Simulation summary

- a single Mo adatom on Ru(0001), unreacted with the surface: r2SCAN+rVV10 (remark: this method missed its lab check) atomic binding energy to the surface, referenced to the atom in vacuum (positive if bound) 5.05 eV
- single ruthenium adatom on the clean tantalum-terminated (0001) surface of θ-TaN, unreacted with the surface: RPBE (remark: the same calculation in r2SCAN+rVV10 missed its lab check) atomic binding energy to the surface, referenced to the atom in vacuum (positive if bound) 6.53 eV
- lone silver adatom on monolayer MoS$_2$, unreacted with the surface: DFT-PBEsol (remark: the same calculation in r2SCAN+rVV10 missed its lab check) atomic binding energy to the surface, referenced to the atom in vacuum (positive if bound) 0.82 eV
- individual Ru atom on an uncovered GaN(10$\bar{1}$0) substrate, unreacted with the surface: DFT-PBEsol (remark: the same calculation in r2SCAN+rVV10 missed its lab check) atomic binding energy to the surface, referenced to the atom in vacuum (positive if bound) 3.66 eV
- single Ru adatom on monolayer h-BN, unreacted with the surface: r2SCAN+rVV10 (remark: this method missed its lab check) atomic binding energy to the surface, referenced to the atom in vacuum (positive if bound) 0.89 eV
- a single Co adatom on bare β-Mo2N(001), unreacted with the surface: RPBE (remark: the same calculation in r2SCAN+rVV10 missed its lab check) atomic binding energy to the surface, referenced to the atom in vacuum (positive if bound) 3.18 eV
- single Ni adatom on hydroxylated α-Al2O3(0001), with 15.3 bridging OH per nm², unreacted with the surface: rev-vdW-DF2 (remark: the same calculation in r2SCAN+rVV10 missed its lab check; the program warned about an electronic state) atomic binding energy to the surface, referenced to the atom in vacuum (positive if bound) 1.31 eV
- single Mo adatom on α-cristobalite SiO2(101) with 4.9 Si-H per nm², unreacted with the surface: rev-vdW-DF2 (remark: the same calculation in r2SCAN+rVV10 missed its lab check; rests on an intact structure that is metastable against reacting with the surface) atomic binding energy to the surface, referenced to the atom in vacuum (positive if bound) 0.22 eV
- isolated Cu atom on bare Ge(100) with tilted surface dimers in p(2×2) order, unreacted with the surface: HSE06+D3(BJ)//r2SCAN+rVV10 (remark: the same calculation in r2SCAN+rVV10 missed its lab check; an atom lies within the surface) atomic binding energy to the surface, referenced to the atom in vacuum (positive if bound) 2.56 eV
- a single Cu adatom on Si(111), with one H on each top Si atom, unreacted with the surface: rev-vdW-DF2 (remark: the same calculation in r2SCAN+rVV10 missed its lab check; an atom lies within the surface) atomic binding energy to the surface, referenced to the atom in vacuum (positive if bound) 1.67 eV
- individual Mo atom on an uncovered TiN(100) substrate, unreacted with the surface: r2SCAN+rVV10 (remark: this method missed its lab check) atomic binding energy to the surface, referenced to the atom in vacuum (positive if bound) 1.99 eV
- a single W adatom on bare AlN(10-10), unreacted with the surface: rev-vdW-DF2 (remark: the same calculation in r2SCAN+rVV10 missed its lab check) atomic binding energy to the surface, referenced to the atom in vacuum (positive if bound) 3.75 eV
- a single Mo adatom on bare C54-TiSi2(001), unreacted with the surface: RPBE (remark: the same calculation in r2SCAN+rVV10 missed its lab check; rests on an intact structure that is metastable against reacting with the surface; the thin slab distorts; the surface is metastable, as it has a lower form) atomic binding energy to the surface, referenced to the atom in vacuum (positive if bound) 3.81 eV
- individual Ir atom on the (111) surface of Pt, unreacted with the surface: RPBE (remark: the same calculation in r2SCAN+rVV10 missed its lab check) atomic binding energy to the surface, referenced to the atom in vacuum (positive if bound) 4.31 eV
- a single Al adatom on Ta(110), unreacted with the surface: r2SCAN+rVV10 (remark: this method missed its lab check) atomic binding energy to the surface, referenced to the atom in vacuum (positive if bound) 3.97 eV
- single Rh adatom on chlorinated monoclinic HfO2(-111), with 2.3 terminal Cl and 6.9 bridging Cl per nm², any adsorbate–surface reaction included: rev-vdW-DF2 (remark: the same calculation in r2SCAN+rVV10 missed its lab check; may include a change of the surface itself; it reacts with the surface, and a lower structure may well be missing) atomic binding energy to the surface, referenced to the atom in vacuum (positive if bound) 3.55 eV
- individual In atom on the (110) surface of W, unreacted with the surface: r2SCAN+rVV10 (remark: this method missed its lab check) atomic binding energy to the surface, referenced to the atom in vacuum (positive if bound) 3.35 eV
- lone tungsten adatom on monolayer WS$_2$, unreacted with the surface: r2SCAN+rVV10 (remark: this method missed its lab check) atomic binding energy to the surface, referenced to the atom in vacuum (positive if bound) 1.42 eV
- lone molybdenum adatom on monolayer WSe$_2$, unreacted with the surface: rev-vdW-DF2 (remark: the same calculation in r2SCAN+rVV10 missed its lab check) atomic binding energy to the surface, referenced to the atom in vacuum (positive if bound) 0.85 eV
- Ir adatom on single-layer 1T-SnS$_2$, any adsorbate–surface reaction included: rev-vdW-DF2 (remark: the same calculation in r2SCAN+rVV10 missed its lab check; it reacts with the surface, and a lower structure may well be missing) atomic binding energy to the surface, referenced to the atom in vacuum (positive if bound) 6.17 eV
- individual Al atom on the (111) surface of Ir, unreacted with the surface: r2SCAN+rVV10 (remark: this method missed its lab check) atomic binding energy to the surface, referenced to the atom in vacuum (positive if bound) 4.77 eV
- individual Mo atom on an uncovered GaAs(110) substrate, any adsorbate–surface reaction included: r2SCAN+rVV10 (remark: this method missed its lab check; it reacts with the surface, and a lower structure may well be missing) atomic binding energy to the surface, referenced to the atom in vacuum (positive if bound) 2.89 eV
- adsorbed Ru monomer on the half-monolayer (2×1) phase of O on Mo(110) (O in threefold hollow sites), any adsorbate–surface reaction included: r2SCAN+rVV10 (remark: this method missed its lab check; it reacts with the surface, and a lower structure may well be missing) atomic binding energy to the surface, referenced to the atom in vacuum (positive if bound) 4.69 eV
- individual Ir atom on an uncovered InP(110) substrate, any adsorbate–surface reaction included: HSE06+D3(BJ)//r2SCAN+rVV10 (remark: the same calculation in r2SCAN+rVV10 missed its lab check; an atom lies within the surface; it reacts with the surface, and a lower structure may well be missing) atomic binding energy to the surface, referenced to the atom in vacuum (positive if bound) 4.87 eV
- W adatom on single-layer 1T-PtSe$_2$, any adsorbate–surface reaction included: r2SCAN+rVV10 (remark: this method missed its lab check; includes a reaction with the surface) atomic binding energy to the surface, referenced to the atom in vacuum (positive if bound) 6.55 eV
- a single Rh adatom on bare β-Si3N4(0001), unreacted with the surface: r2SCAN+rVV10 (remark: this method missed its lab check; the surface is metastable, as it has a lower form) atomic binding energy to the surface, referenced to the atom in vacuum (positive if bound) 5.04 eV
- Ru adatom on single-layer 1T-HfS$_2$, unreacted with the surface: rev-vdW-DF2 (remark: the same calculation in r2SCAN+rVV10 missed its lab check) atomic binding energy to the surface, referenced to the atom in vacuum (positive if bound) 4.91 eV
- single Cu atom adsorbed on the bare (001) surface of W$_2$N in the tetragonal β-Mo$_2$N structure, unreacted with the surface: DFT-PBEsol (remark: the same calculation in r2SCAN+rVV10 missed its lab check; the surface is metastable, as it has a lower form) atomic binding energy to the surface, referenced to the atom in vacuum (positive if bound) 3.91 eV